Computed values

| Compound | Case | Method | Remark | ²⁹Si A-tensor principal component of least magnitude [MHz] | ²⁹Si A-tensor principal component of second-largest magnitude [MHz] | Largest-magnitude principal value of the ²⁹Si hyperfine tensor [MHz] |
|---|---|---|---|---|---|---|
| Si | S_Si-Cl_i associate, charge 0, spin 1/2, about Cs symmetry, nucleus: Si with 4 Si at 2.35 to 2.36 Å, 5.61 Å from the atom with the most spin, mean of 2 alike | HSE | the isotropic part lacks core polarization | -33.8 | -34.1 | -39.7 |